With DFT-PBEsol, we obtain for SnVSe$_{2}$Te$_{2}$ in P3m1, No. 156 (remark: doubtful: it includes the strain energy of another functional's geometry) an energy of formation of -0.21 eV/atom.